Calculated properties

| Crystal | Symmetry | Method | Result |
|---|---|---|---|
| HgMgC4N4S4 | I-4 | r2SCAN | unit cell dimension a 11.35 Å; density 2.663 g cm⁻³; mean distance to the closest neighbouring atom 1.465 Å |
| MoZr5 | C2/m | r2SCAN | unit cell dimension a 11.10 Å; cell parameter along the b axis 3.414 Å; c 7.366 Å; density 7.000 g cm⁻³; mean distance to the closest neighbouring atom 2.884 Å; angle between the a and c axes of the conventional cell 110.1 degrees |